Computed values

- gaseous WCl5(NEtMe), name: pentachloro(ethylmethylamido)tungsten: PBE0-D3(BJ)//ωB97X-D3(BJ) (remark: not checked against measurements; the ion is at best metastable) adiabatic ionisation potential (AIP) 8.52 eV
- gaseous TiF4(OH2), name: aquatetrafluorotitanium: binary-encounter-Bethe (BEB) theory on Hartree-Fock orbitals with an ωB97M-V threshold (remark: not checked against measurements; Hartree-Fock's electronic state may differ from DFT's) maximum total EI cross section 8.45 Å², E(σ_max) for electron-impact ionization 121 eV
- SiI₃OH on Si-terminated h-MoSi₂(101̄1): rev-vdW-DF2 d(O–H) in the adsorbate 0.99 Å, d(O–Si) in the adsorbate 1.62 Å, longest Si-I bond length in the adsorbate 2.49 Å
- bare α-Al2O3(0001), surface Al atom (bonded to 3 O, and to O of the adsorbate; 0.5 Å above the adsorbate-free surface's top heavy atom) beside intact adsorbed CO2, coverage 0.73 per nm²: HSE06 ΔSCF on r2SCAN+rVV10 geometries (remark: its calibration, in a metal, may not carry over) Al 2p3/2 binding energy (referenced to the vacuum level of the adsorbate-free surface, calibrated to one measured line) 79.60 eV
- single Mo adatom on W(110) with 0.25 ML Pb substituted into the top layer: GGA-PBEsol (remark: not checked against measurements; the adatom is metastable, as it's lower once it enters or rearranges the surface; the added element's arrangement is assumed) adatom migration barrier for hopping in the most favourable direction 1.822 eV, E_exch, barrier for swapping with a top-layer atom 1.739 eV
- α-cristobalite SiO₂(101) with 4.9 Q³ silanols/nm², C atom (in C6H15HfN2; bonded to 3 H and C; 2.5 Å above the adsorbate-free surface's top heavy atom) of the adsorbed product of the step O-Hf(NEtMe)3* → O-Hf(NEtMe)(NMeCHMe)* + HNEtMe (earlier: Hf(NEtMe)4 binds at O-H and loses NEtMe as HNEtMe), adsorbed at an areal density of 0.61/nm²: r2SCAN on r2SCAN+rVV10 geometries (remark: the product may have lower forms) ground-state QTAIM charge of C 0.03 e, q_Bader(C) with the core hole (hole charge included) -1.08 e, gain in QTAIM electron population of the adsorbate due to the core hole (exaggerates the charge transfer) 0.09
- bare Ru(0001), tetrakis(tert-butoxo)hafnium adsorbed on a full inhibitor layer of ethanol (bound by EtOH → C2H5O* + ½ H2; 5.7 per nm²), less one molecule per cell,, 1.57 nm² cell: transition-state theory on r2SCAN+rVV10 (remark: not checked against measurements; with estimated vibrations) log10[k_des,mol (s⁻¹)] at 150 °C 11.4
- a free-standing (100) film of 6 cation layers cut from body-centred tetragonal (P42/mnm) GaN, indexed on a 5.5 × 5.5 × 3.2 Å cell, 2×1 cell, with 2 HF taken up on each face per 35 Å² cell: r2SCAN+rVV10 (remark: not checked against measurements) surface stress component parallel to the 6.38 Å lattice vector (positive = tensile) 0.15 N/m, τ⊥ (surface stress normal to the 6.38 Å cell edge, tension positive) 2.29 N/m, absolute shear surface stress along the 6.38 Å lattice vector 0.00 N/m
- nitrogen substituting for oxygen in amorphous gallium zinc oxide with Ga:Zn = 1:5, former O site (4 × Zn, originally 1.85, 1.94, 2.02, 2.44 Å), EF at CB edge, vs. 1/2 N₂ and 1/2 O₂: HSE06 hybrid DFT (remark: a learned potential made the glass; not checked against measurements, and a related check on crystals missed; one site in one model; includes a lasting rearrangement of the glass) formation energy at charge -1 3.26 eV
- gaseous WCl5(NHMe), name: pentachloro(methylamido)tungsten: ωB97X-D3(BJ) ZPVE 1.686 eV
- low-density amorphous structure of InGaZnO₄ at 5.53 grams per cubic centimetre, O atom (neighbours In at 2.06 Å (which has 6 O), In at 2.14 Å (5 O), In at 2.16 Å (6 O), In at 2.42 Å (6 O)), undefected host, quenched structure no. 4: r2SCAN meta-GGA (remark: not checked against measurements; a learned potential made the glass) O 1s binding energy shift in the initial-state approximation, relative to the O mean in the pristine film -0.07 eV
- zinc monoxide, arsenic substitutional on oxygen, charge +1, spin 1, about C1 symmetry, nucleus: As with 4 Zn at 2.35 to 2.47 Å, part of the defect and with the most spin: r2SCAN on HSE06 geometries quadrupole coupling constant e²qQ/h of ⁷⁵As -266 MHz, N↑ − N↓ in the atom's Voronoi cell 1.021 electrons
- elemental silicon, aluminum at a substitutional site neighboring gold at a substitutional site, total magnetic moment 1 μB for q = -1 and 0 μB for q = -2: DD-r2SCAN (remark: such values missed their lab check) FWHM at 0 K of the luminescence from hole capture by a centre of charge -2 0.10 eV
- the gas-phase dissociative ionization e⁻ + 1-C4F8 → CF2CFCF2 + CF3⁺ + 2 e⁻, parent molecule: octafluoro-1-butene: r2SCAN-D4//ωB97X-D3(BJ) reaction threshold energy from thermochemistry at 0 K 12.39 eV
- the reaction CHCHCCH* → CHCHC* + CH* on Ni/Si-terminated NiSi(010) (axes b < a < c): harmonic transition-state theory on optB88-vdW//rev-vdW-DF2 (remark: the same calculation in rev-vdW-DF2 missed its lab check on barriers; a much lower path may exist) log10 of the forward rate constant in s⁻¹ at 200 °C -6.9, log10 of the forward rate constant in s⁻¹ at 300 °C -3.4, log10 of the forward rate constant in s⁻¹ at 400 °C -1.0, lg(k_rev/s⁻¹) at 300 °C, site-normalised, unit coverages -4.1
- clean (0001) surface of cobalt, intact adsorbed MoO2Cl2, adsorbed at an areal density of 1.19/nm²: r2SCAN on r2SCAN+rVV10 geometries (remark: partly dissociated, with a bond stretched by over 18%; at best metastable, as a reacted form is lower) work function (WF) of the surface with the adsorbed species 5.15 eV